aqueous cleavage of the Si-Cl bond of Si(OSiH3)2(OH)-Cl (a cluster model of SiO2 with leftover Cl) by water (helped by HF), 3 further explicit waters, etchant at 1 mol/L, associative path by ωB97M-V/C-PCM//B3LYP-D4 (remark: this method missed its lab check) → G_rel of the reactant complex (RC) at 25 °C, with the infinitely separated reactants set to zero 29.8 kJ/mol, free energy of TS1 (Si–O formation with H transfer) relative to the isolated reactants at 25 °C 55.0 kJ/mol, free energy ΔG of the reaction intermediate referenced to infinitely separated reactants (adduct, 25 °C) 38.7 kJ/mol, ΔG‡ of the second TS (Si–Cl scission with H transfer, 25 °C) measured from the separated reactants 45.6 kJ/mol, ΔG of the product complex vs. separated reactants (25 °C) -7.1 kJ/mol
aqueous cleavage of the Si-O bond of Si(SiH3)3-OH (a cluster model of silicon) by HF with H3O⁺, 3 further explicit waters, etchant at 1 mol/L, its parts already together, direct path with no adduct by ωB97M-V/C-PCM//B3LYP-D4 (remark: this method missed its lab check; the change with temperature is unreliable) → log10 of the pseudo-first-order Eyring rate constant per bond in s⁻¹ at 80 °C and 1 mol/L preassociated etchant 4.2
the reaction SiBr2I* → SiBr2* + I* on Si-terminated ZrSi2(021) (axes c < a < b) by optB88-vdW//rev-vdW-DF2 (remark: not checked against measurements) → Δ_rE for separately adsorbed species -0.89 eV
non-crystalline In2O3, O atom (bonded to 4 In; 3.45 Å from the defect) at an O vacancy (charge 0; the missing O was bonded to 3 In; nearest metals In at 1.8 Å, In at 1.8 Å, In at 2.5 Å, In at 3.4 Å and In at 3.7 Å) by HSE06 on r²SCAN geometries (remark: such values missed their lab check; a learned potential made the glass; the sign means little, as η is near 1) → C_Q(¹⁷O) -2.62 MHz